Simulation summary

Task: estimate the r2SCAN meta-GGA result for TlOsO3 [R-3].
Answer: magnetic moment 0.00 μB per atom

Q: What does r2SCAN meta-GGA give for MnNb2N3 [Pca21]?
A: The magnetic moment is 0.00 μB per atom.

Task: estimate the r2SCAN+U, by a search for non-collinear orders result for YCu3CrTc3O12 [R-3].
Answer: net magnetic moment (non-collinear calculation) 3.44 μB per formula unit

Q: What does r2SCAN+U+rVV10 give for Cu3Cr2F17 [P2/c]?
A: The G is 28 GPa and the modulus of elasticity is 67 GPa.